CrBO3 in #167
functional: r2SCAN, Reuss's bound at 300 K
Reuss bulk modulus at 300 K by r2SCAN: 199.9 GPa